Compound & Symmetry & System & Functional & Result \\
\hline
IrCs$_{2}$O$_{2}$F$_{4}$ & C2/m, #12 & 193Ir Mössbauer spectroscopy & DFT-r2SCAN & isomer shift against Ir metal (Ir) -0.03 mm/s \\
Ga$_{4}$HgP$_{4}$Se & R3m, #160 & - & DFT-r2SCAN & bulk over shear modulus 1.80; longitudinal sound speed 5.13 km/s; transverse sound speed 2.90 km/s; mean sound speed 3.22 km/s; Debye temperature 344 K; minimum lattice thermal conductivity 0.78 W/(m K) \\
GaCaP & Pnma, #62 & - & DFT-r2SCAN & plasma frequency 1.00 eV; rms Fermi velocity 4.20 ×10⁵ m/s; resistivity times mean free path 224 ×10⁻¹⁶ Ω m²; lowest plasma frequency 0.76 eV; highest plasma frequency 1.36 eV; resistivity times mean free path along best axis 131 ×10⁻¹⁶ Ω m² \\
Bi$_{2}$Sr$_{3}$Te$_{2}$S$_{4}$ & R-3m, #166 & - & r2SCAN+rVV10 & bulk modulus 38 GPa \\
NpLi$_{2}$KBr$_{6}$ & R3, #146 & - & r2SCAN+U & energy of formation -1.9 eV/atom \\
Tl$_{2}$GeSe$_{3}$ & P-1, #2 & - & r2SCAN+rVV10 & mean Bader charge (Tl) 0.57 e; mean Bader charge (Ge) 1.00 e; mean Bader charge (Se) -0.72 e \\
Au4GaAl & P4/mmm & - & DFT-r2SCAN & unscreened plasma energy of free electrons 7.19 eV; least unscreened plasma energy over polarisations 6.10 eV; plasmonic quality −ε1/ε2 at 633 nm 0.62; sunlight absorbed by an opaque piece 26 %; daylight through a 10 nm film 24 %; width of hyperbolic range 0.00 eV \\
Sn$_{2}$Pt$_{7}$Ba$_{3}$ & R-3m, #166 & - & DFT-r2SCAN & permittivity at 633 nm (ε1) -5.0; permittivity at 633 nm (ε2) 17 \\
Au$_{2}$AgTi & P4/mmm, #123 & - & DFT-r2SCAN & interband ε2 (0.5 eV) 45; interband ε2 (0.75 eV) 41; interband ε2 (1 eV) 40; interband ε2 (1.25 eV) 32; interband ε2 (1.5 eV) 23; interband ε2 (2 eV) 13 \\
Ca3Ga2O6 & I4/mmm & - & DFT-HSE06 & computed band gap 3.3 eV \\
SnAlZr$_{4}$C$_{2}$ & P-6m2, #187 & - & DFT-r2SCAN & mean Bader charge (Zr) 1.59 e; mean Bader charge (Al) -0.97 e; mean Bader charge (Sn) -0.98 e; mean Bader charge (C) -2.20 e \\
Sn$_{2}$Ni$_{4}$Ca & I4/mcm, #140 & - & DFT-r2SCAN & interband ε2 (3 eV) 11; interband ε2 (5 eV) 8.0 \\
ScHfZnGa & P4mm & - & DFT-r2SCAN & volume 18 Å³/atom \\
AgHoS$_{2}$ & P4$_{1}$2$_{1}$2, #92 & - & r2SCAN shifted to the HSE06 gap & refractive index at long wavelengths 2.52; electronic permittivity 6.33; refractive index at 589 nm 2.68; birefringence at long wavelengths 0.053; birefringence at 589 nm 0.067; onset of direct absorption at 1 per μm 2.93 eV \\
Zn$_{2}$O$_{2}$F$_{4}$ & C2/m, #12 & - & r2SCAN+rVV10 & electrons per atom (filled shells, Zn 3d) 10; band centre from the valence band top (filled shells, Zn 3d) -4.65 eV; electrons per atom (filled shells, O 2p) 3.7; band centre from the valence band top (filled shells, O 2p) -4.72 eV; electrons per atom (filled shells, F 2p) 5.8; band centre from the valence band top (filled shells, F 2p) -4.37 eV \\
Hf$_{4}$N$_{3}$ & I4/mmm, #139 & - & DFT-r2SCAN & computed band gap with spin-orbit coupling 0.00 eV \\
CoYSr$_{2}$O$_{6}$ & I4/mmm, #139 & - & DFT-HSE06 & computed least direct gap 1.84 eV \\
SnAl$_{3}$In$_{2}$Sr$_{5}$ & P-6m2, #187 & - & DFT-r2SCAN & elastic constant (C11) 66.2 GPa; elastic constant (C12) 21.9 GPa; elastic constant (C13) 24.2 GPa; elastic constant (C33) 64.5 GPa; elastic constant (C44) 21.4 GPa \\
InAu$_{4}$Ag$_{2}$ & I4/mmm, #139 & - & DFT-r2SCAN & states at Fermi level with spin-orbit coupling 0.30 per eV per atom \\
Fr$_{2}$Se$_{2}$ & Immm, #71 & - & r2SCAN+rVV10 & mean electron mass 0.60 m_e \\
Pt$_{2}$Ni & Cmcm, #63 & - & DFT-r2SCAN & electrons per atom (filled shells, Ni 3d) 8.7; band centre from the Fermi level (filled shells, Ni 3d) -2.10 eV; electrons per atom (filled shells, Pt 5d) 9.0; band centre from the Fermi level (filled shells, Pt 5d) -3.64 eV \\
RbTlCuBr4 & P-1 & - & r2SCAN+rVV10 & mean electron mass 2.70 m_e \\
C14H9Cl2N & P-1 & - & r2SCAN+rVV10 & bulk over shear modulus 2.80; longitudinal sound speed 3.36 km/s; transverse sound speed 1.65 km/s; mean sound speed 1.86 km/s; Debye temperature 252 K; minimum lattice thermal conductivity 0.77 W/(m K) \\
C$_{18}$H$_{9}$Cl$_{3}$FeI$_{2}$ & P-1, #2 & - & r2SCAN+rVV10 & field gradient Vzz (Fe) 10.9 ×10²¹ V/m²; field gradient's asymmetry (Fe) 0.21 \\